Simulation summary

Q: What does RPA@r²SCAN give for V7Ge (Pm-3, No. 200) (remark: doubtful: it includes the strain energy of another functional's geometry)?
A: The formation enthalpy is -0.18 eV atom⁻¹.

Task: estimate the optB86b-vdW result for RuNiGaAl (Pmmm, No. 47).
Answer: formation enthalpy -0.55 eV atom⁻¹

Q: What does PBEsol give for SrCaHf2O6 (Pmc21)?
A: The formation enthalpy is -3.42 eV atom⁻¹.

Q: What does PBEsol give for Ti2SbS (R3m)?
A: The formation enthalpy is -1.02 eV atom⁻¹.

Q: What does SOGGA give for K3Na3SbAs2H3 (R3, No. 146) (remark: doubtful: it includes the strain energy of another functional's geometry)?
A: The formation enthalpy is -0.26 eV atom⁻¹.

In experiments on AlAs (zincblende, F-43m), the formation enthalpy is -116.3 kJ/mol (300 K).
Q: What does PET-OMAD-S (machine-learned potential) give for NiAs-type AlAs?
A: The formation enthalpy is -0.26 eV atom⁻¹.

In experiments on Ag2ZnGeS4 (phase not stated), the formation enthalpy is -449.2 kJ/mol (298 K).
Q: What does r2SCAN give for Ag2ZnGeS4 (Pc)?
A: The formation enthalpy is -0.50 eV atom⁻¹.

Q: What does r2SCAN give for InGaAlSb3 (Pmm2, No. 25)?
A: The formation enthalpy is -0.23 eV atom⁻¹.

Task: estimate the MACE-MPA-0 (machine-learned potential) result for MgScAu2Si2 (P-6m2, No. 187).
Answer: formation enthalpy -0.56 eV atom⁻¹

Q: What does RPA@r²SCAN give for ZnAl2B6 (P6/mmm, No. 191)?
A: The formation enthalpy is 0.03 eV atom⁻¹.

Q: What does MACE-MPA-0 (machine-learned potential) give for Sr2CaAl (P4/mmm)?
A: The formation enthalpy is -0.05 eV atom⁻¹.

Q: What does PET-OMat-S (machine-learned potential) give for Nb7Mo (P4/mmm, No. 123)?
A: The formation enthalpy is -0.02 eV atom⁻¹.